DFT results

## amorphous HfO2 with 6.7 OH per 100 Å² of surface, reaction O-H* + HfCp2Cl2 → O-Hf(C5H5)Cl2* + CpH (HfCp2Cl2 = dichlorobis(cyclopentadienyl)hafnium) at a full inhibitor layer of butanethiol (bound by BuSH + OH* → C4H9S* + H2O; 3.3 per nm²), in-plane cell area 1.19 nm²
rev-vdW-DF2//r²SCAN+rVV10 results
remark: not checked against measurements; a surface atom is drawn up, over an unknown barrier; one patch of a glass that a learned potential made
reaction energy (from the separated reactants to the adsorbed products): 0.37 eV
reaction energy (from the separated reactants to the separated products): 0.57 eV

## RuHCl3(a) → RuCl3(a) + H(a) on the Ru(0001) facet
rev-vdW-DF2 results
remark: this method puts whole depositions too far uphill
reaction energy (each species adsorbed separately): 0.18 eV

## surface decomposition of CH3C* to CH2C* + H* on the Si termination of NbSi2(10-12)
optB88-vdW//rev-vdW-DF2 results
remark: not checked against measurements
reaction energy (each species adsorbed separately): 0.10 eV

## the reaction SiI* → I* + Si* on Ni-terminated δ-Ni2Si(100) (axes b < a < c)
optB88-vdW//rev-vdW-DF2 results
remark: not checked against measurements; a bond is so stretched that an adsorbate may be little more than its pieces; the surface itself rearranges
reaction energy (each species adsorbed separately): -0.55 eV